Simulation summary

compound	system	theory	remark	Sn 3d5/2 core-level binding energy (CLBE, from the surface's pre-adsorption vacuum level, aligned to one measured peak) [eV]
hydroxylated rutile-phase SnO2(110) with 4.7 on-top OH and 4.7 bridging OH per square nanometre	surface Sn atom (bonded to 5 O, and to N of the adsorbate; 1.9 Å below the adsorbate-free surface's top heavy atom) beside the adsorbed product of the step OH* + N2H4 → NHNH2* + H2O, adsorbate coverage of 0.78 per nm²	r2SCAN ΔSCF on r2SCAN+rVV10 geometries	its lab check passed, but had no case like this; its calibration, in a metal, may not carry over; the product may have lower forms	492.06